Simulation summary

[HSE] Cs₂Mg₂KTlTe₄ (space group Cm), under +3% shear between [100] and [010]: theoretical band gap E_g = 2.3 eV
[DD-RSH-CAM] ordered AlSb₀.₆As₀.₄ (space group C2): theoretical band gap E_g = 1.7 eV
[TM] MoFe₄Au (space group F4̄3m), biaxial ε_∥ = +1%, (001) plane (remark: doubtful): theoretical band gap E_g = 0.0 eV
[GW (G0W0 from r2SCAN)] ordered Hf₀.₇₅Ti₀.₂₅S₂ (space group R3̄m): theoretical band gap E_g = 1.7 eV
[HSE] SrRh₂SiGe (space group Fmm2), atomic ordering with Fmm2 symmetry: theoretical band gap E_g = 0.0 eV
[r²SCAN] NbPd₂ (space group Immm), under an applied pressure of 9 GPa: theoretical band gap E_g = 0.0 eV
[HSE] MgV2ZrO6 (space group R3), spins alternating (10-10) planes: theoretical band gap E_g = 2.9 eV
[M06-2X] Na₅AgAs₂S₈ (space group Pm): theoretical band gap E_g = 5.2 eV
[r²SCAN] Pd₂Ge (space group I4/mmm): theoretical band gap E_g = 0.0 eV
[LDA] MnCo₂Al (space group Fm3̄m), +1.5% (001) biaxial strain, out-of-plane dimension fixed: theoretical band gap E_g = 0.0 eV
[GLLB-SC] B₃P₂As (space group Pmm2), under an applied pressure of 4 GPa: theoretical band gap E_g = 1.6 eV
[r²SCAN] Al4BAs5 (space group I-4m2): theoretical band gap E_g = 1.2 eV
[r²SCAN] CoNi₃Si₄ (space group R3), biaxial ε_∥ = +2%, (112̄0) plane: theoretical band gap E_g = 0.0 eV
[LAK] Ge₃Si₄C₃ (space group Cm): theoretical band gap E_g = 0.0 eV
[GGA-PBEsol] Au₆In₅ (space group C2/m), -4.5% uniaxial deformation along [100]: theoretical band gap E_g = 0.0 eV
[HISS] CoPt3Ni4 (space group Imm2), +2% biaxial strain in the (100) plane, other dimensions held: theoretical band gap E_g = 0.0 eV
[TASK] KNaCdSnS₄ (space group I4̄), under +0.75% shear between [100] and [001]: theoretical band gap E_g = 3.6 eV
[PBEsol+D3] LiO2Cl (space group P42/ncm) (remark: doubtful: it relaxed to a cell whose proportions differ from the given one's by over 8%): theoretical band gap E_g = 2.3 eV
[r²SCAN] Ag2Al2S3Te (space group C2), -0.8% uniaxial strain along [001]: theoretical band gap E_g = 2.1 eV
[HISS] Cr2InC (space group R3m): theoretical band gap E_g = 0.0 eV
[r²SCAN] CuAl5Se8 (space group F-43m), on the lattice of CuCr5Se8: theoretical band gap E_g = 1.2 eV
[GGA-PBEsol] CaFeOTe (space group P2₁/m), biaxial ε_∥ = -2%, (001) plane: theoretical band gap E_g = 0.4 eV
[r²SCAN] Y₂Pt₃PdSn₂ (space group P3m1), cell parameters taken from Y₂Pt₃PdGa₂: theoretical band gap E_g = 0.0 eV
[r2SCAN+rVV10] InFeGaF₆ (space group C2) (remark: doubtful): theoretical band gap E_g = 1.2 eV
[HSE] Sr₃Pd₃Ga₂Sn (space group Amm2): theoretical band gap E_g = 0.0 eV
[HSE12s] Ba₂Mo₂PO₅ (space group P4/mmm): theoretical band gap E_g = 0.0 eV
[GW (G0W0 from r2SCAN)] ordered GaTa₀.₂₅Nb₀.₇₅O₄ (space group C2), -2.4% uniaxial deformation along [001]: theoretical band gap E_g = 5.0 eV
[CAM-B3LYP] 2H-ScCuO2 (space group P63/mmc), +3% shear strain between [11-20] and [1-100]: theoretical band gap E_g = 6.8 eV; vs experiment: unstrained ScCuO2 (phase not stated): optical gap = 3.3 eV
[HSE12s] ordered Ta₁.₅Nb₀.₅WCo (space group Pmm2): theoretical band gap E_g = 0.0 eV
[RS-DDH] ordered CsHgBrI₁.₅Cl₀.₅ (space group Pm), -0.8% uniaxial deformation along [001]: theoretical band gap E_g = 4.0 eV
[HSE] Nb₁₁W (space group Immm), under an applied pressure of 20 GPa: theoretical band gap E_g = 0.0 eV
[HSE] CuCdGe2As4 (space group I-4), +1.2% biaxial strain in the (001) plane: theoretical band gap E_g = 0.0 eV